Compound, Space group, System, Method, Remark, Result
Mn2Co4AlGe, "R-3m, no. 166", "Mo_Mn defect, 1 in 8", PBEsol, -, substitution energy 0.66 eV
Ta2NbP3, -, "(10-10) film, about 10 Å thick ({11-20} on the underlying hexagonal axes), with Ti for the outermost Ta", mBEEF, -, work function 4.02 eV
Sc2Hf3N4, "P-3m1, no. 164", -, r²SCAN, -, lattice constant a 3.200 Å; lattice constant c 12.96 Å
Li4Ca3Si2N6, "C2/m, no. 12", "C_N defect (4-fold site), 1 in 12", HISS, -, computed gap between filled and empty levels 2.053 eV; net spin moment of the cell 1 μB; largest spin moment on one atom 0.444 μB
HfMoO4 (110) surface, "I41/amd, no. 141", 3.5 Å film, PBEsol+DMFT, -, largest lasting moment of a d shell in the paramagnet 1.772 μB; largest instantaneous moment of a d shell 2.135 μB
CuFeCl3Br, "P1, no. 1", -, r²SCAN, -, lattice constant a 5.497 Å; lattice constant b 5.548 Å; lattice constant c 6.437 Å
thallium manganese chloride (010) surface, "Pnma, no. 62", 7.5 Å film, optPBE-vdW, doubtful: it includes the strain energy of another functional's geometry, surface energy 0.27 J/m²
CoPTe (100) surface, "Pca21, no. 29", 11.6 Å film, mBEEF, doubtful: it includes the strain energy of another functional's geometry, surface energy 0.81 J/m²
Ag5Al, -, "(11-20) film, about 9 Å thick ({110} on the underlying cubic axes)", PBEsol, -, lattice constant a 5.004 Å; lattice constant b 13.68 Å; mean distance to the nearest neighbour 2.731 Å; height between the outermost atoms 7.216 Å
Pb3S2Se, P21/m, "(010) surface, 4.2 Å film", HSE06, -, ionization potential 5.21 eV
CaPdBi, -, "(100) film, about 11 Å thick (on the ordered crystal's own axes), with Zn for the outermost Bi", r²SCAN, -, work function 3.51 eV
Hf2RuAu6 (100) surface, "C2/m, no. 12", 12.0 Å film, r2SCAN+SOC, -, density of states within about 0.2 eV of the Fermi level 0.449 states/eV per atom
trichromium silicide, "Pm-3n, no. 223", -, M06-SX, -, density of states within about 0.4 eV of the Fermi level 0.415 states/eV per atom
La6Ge3I5, "P-1, no. 2", -, r2SCAN+D3(BJ)-ATM, -, density of states within about 0.4 eV of the Fermi level 0.247 states/eV per atom
HfZr2N, "Cmc21, no. 36", -, rev-vdW-DF2, doubtful: it includes the strain energy of another functional's geometry, formation energy -1.10 eV per atom
chromium(II) bromide, "P42/mnm, no. 136", -, PBEsol+DMFT, -, largest lasting moment of a d shell in the paramagnet 4.001 μB; largest instantaneous moment of a d shell 4.062 μB
SrMgZn, "P-6m2, no. 187", -, MACE-MPA-0 (machine-learned potential), -, bulk modulus 25 GPa
epsilon-molybdenum trioxide, -, "Se_Mo defect, 12.5% Se", r2SCAN+rVV10, -, lattice constant a 3.972 Å; lattice constant b 3.586 Å; mean distance from the doped site to its 4 nearest neighbours 1.696 Å; change in volume per atom 1.182 %
Hf2RuGe2, "P4/mbm, no. 127", "V_Hf⁰ defect, 30-atom cell", rev-vdW-DF2, -, density of states within about 0.4 eV of the Fermi level 0.484 states/eV per atom
BaTiO3, Amm2, "neutral O vacancy (next to 2 Ti), 30-atom cell", PBEsol, "doubtful: the moment doesn't fit the electron count, so bands are partly filled on this k-mesh", net spin moment of the cell 1.181 μB; largest spin moment on one atom 0.144 μB
La3Cu4P4O2, "I4/mmm, no. 139", -, HSE06, doubtful: it includes the strain energy of another functional's geometry, formation energy -1.52 eV per atom
L12 Pt3Ag, Pm-3m, "Zr substituting for Pt, 1 in 24", PBEsol, -, density of states within about 0.4 eV of the Fermi level 0.798 states/eV per atom
InGa7TeSe7, "P3m1, no. 156", "Sb_Se defect (site 3 of 7), 1 in 21", LDA, doubtful: it includes the strain energy of another functional's geometry, substitution energy 1.67 eV
Mg3ZnGa2P2N8, "P1, no. 1", -, r2SCAN+D3(BJ)-ATM, -, static dielectric constant 8.8
Nb4VIr5 (101) surface, "P4/mmm, no. 123", 11.2 Å film, r2SCAN+SOC, -, density of states within about 0.2 eV of the Fermi level 0.787 states/eV per atom
Ba2CuWO6, "I4/mmm, no. 139", -, PBE0, doubtful, computed widest gap near the Fermi level 3.768 eV
LiYbPb, -, "(11-20) film, about 10 Å thick", PBEsol, doubtful, density of states within about 0.2 eV of the Fermi level 4.312 states/eV per atom
In3Se, R-3m, "(11-20) surface, 3.9 Å film", PBEsol, -, work function 4.05 eV
Li2CdTl, F-43m, "(110) surface, 9.5 Å film", r2SCAN+D4, doubtful: it includes the strain energy of another functional's geometry, surface energy 0.75 J/m²
barium aluminate, "P6322, no. 182", "Zr_Al defect, 1 in 12", r²SCAN, -, net spin moment of the cell 1 μB; largest spin moment on one atom 0.063 μB
InAu2Sb (110) surface, "P4/mmm, no. 123", 11.2 Å film, HISS, doubtful: it includes the strain energy of another functional's geometry, surface energy 0.36 J/m²
α-tin, "Fd-3m, no. 227", "Ca_Sn defect, 1 in 32", PBEsol, -, substitution energy 0.95 eV